Crystal & Symmetry & System & Method & Calculated minimum vertical band gap [eV] \\
\hline
(001) ScSeS surface & #12 & 5.0 Å film & WC & 1.237 \\
(010) AgHgSI surface & #19 & 11.3 Å film & r²SCAN & 2.090 \\